DFT results

NiGe [Pnma, No. 62] (MnP-type, b < a < c, uniaxial tension along [001], all other stress components relaxed) was studied in r²SCAN, where its distance between the Ni-Ni neighbours that the load stretches most (at 0% tensile strain) equals 2.817 Å, its distance between the Ni-Ni neighbours that the load stretches most (at 1% tensile strain) equals 2.845 Å, its distance between the Ni-Ni neighbours that the load stretches most (at 2.5% tensile strain) equals 2.881 Å, its distance between the Ni-Ni neighbours that the load stretches most (at 5% tensile strain) equals 2.950 Å, its distance between the Ni-Ni neighbours that the load stretches most (at 6.2% tensile strain) equals 3.003 Å and its distance between the Ni-Ni neighbours that the load stretches most (at 6.9% tensile strain) equals 3.036 Å.